Computed values

omega-Hf by PBEsol → elastic constant C13 49.70 GPa, elastic constant C33 254.4 GPa, elastic constant C44 50.84 GPa, isotropically averaged Drude plasma energy 4.051 eV, Drude plasma frequency for light polarized in the basal plane 4.175 eV, directionally averaged resistivity–mean free path product 13.62 10⁻¹⁶ Ω m²
SrMg2N2 [P-3m1], +1.6% biaxial strain in the (0001) plane by PBEsol → elastic constant C13 48.76 GPa, elastic constant C33 175.6 GPa, elastic constant C44 82.70 GPa, strain energy 4.622 meV atom⁻¹, half-trace of the in-plane stress tensor (compression negative) 3.260 GPa, polycrystalline Poisson's ratio ν (Hill average) 0.187